Computed values

At the r²SCAN+rVV10 level, Sr4As2S (space group I-42d) shows a compression modulus of 41 GPa.

At the r²SCAN+rVV10 level, Sc2Si2Te3S3 (space group P1) shows a compression modulus of 28 GPa.

At the r²SCAN level, ZnB6N6 (space group Pmm2) shows a compression modulus of 103 GPa.

At the r²SCAN+U level, Cu2NiMn3O8 (space group C2/m) shows a compression modulus of 119 GPa.

At the r²SCAN level, Er2OsPt (space group Fm-3m) shows a compression modulus of 142 GPa.

According to r²SCAN+U, Sr2NiIrO6 (space group Pmn2_1) has a compression modulus of 142 GPa.

According to r²SCAN, ScMo3N6 (space group P6_3/mcm) has a compression modulus of 293 GPa.

At the r²SCAN level, MgMo6S8 (space group P1) shows a compression modulus of 61 GPa.

According to r²SCAN, CaIn2O4 (space group P4122) has a compression modulus of 144 GPa.

According to r²SCAN, TaTeCl3 (space group P2/c) has a compression modulus of 10 GPa.

At the r²SCAN level, V7Mn6Fe2 (space group I4/mmm) shows a compression modulus of 102 GPa.

At the r²SCAN+U level, PbCu7W8O32 (space group C2) shows a compression modulus of 131 GPa.